Simulation summary

At the r²SCAN level, Fe2Al (Pnma) shows a plasma energy of 4.80 eV, a Fermi velocity vF (rms) of 4.65 ×10⁵ m/s, a ρ0λ product of 12.3 ×10⁻¹⁶ Ω m², a smallest principal plasma frequency of 4.42 eV, a max. plasma freq. of 5.18 eV and a product of bulk resistivity and mean free path (ρ0λ) along the optimal axis of 10.8 ×10⁻¹⁶ Ω m².